According to HISS, BaTiAs2 (P63/mmc) ((0001) plane strained biaxially by +2.4%) has an electronic density of states near the Fermi level (within about 0.2 eV) of 0.114 states/eV per atom and a mean in-plane normal stress in the tension-positive convention of 2.608 GPa.
At the PBEsol level, MgLiCuSnS4 (I-4) (+1% biaxial strain in the (001) plane) shows a total energy per atom referenced to zero strain of 0.731 meV atom⁻¹ and a mean in-plane normal stress in the tension-positive convention of 0.555 GPa.
At the EAM (force field) level, Ta8Al (I4/mmm) (+0.5% biaxial strain in the (001) plane) shows a total energy per atom referenced to zero strain of 0.556 meV atom⁻¹ and a mean in-plane normal stress in the tension-positive convention of 0.984 GPa.
According to HSE06, Ge6S2SeTe3 (C2/m) has a theoretical bandgap of 0.49 eV.
At the LDA level, TiSiO4 (F-43m) shows an incompressibility of 122 GPa.
At the PBEsol level, LaCo2Sn2B (P4/mmm) (remark: doubtful: it relaxed to a cell whose proportions differ from the given one's by over 8%) shows a heat of formation of -0.34 eV/atom.
According to PET-MAD-S 1.6+D3(BJ) (machine-learned potential), Ga4Al4TeSe7 (P3m1) (uniaxial [11-20] strain of -1%) has a total energy per atom referenced to zero strain of 0.710 meV atom⁻¹ and a uniaxial stress (tension positive) of -0.907 GPa.
At the PBEsol level, Hf2MoPd (Fm-3m) shows a resistivity ρ at 300 K of 9.7 μΩ cm.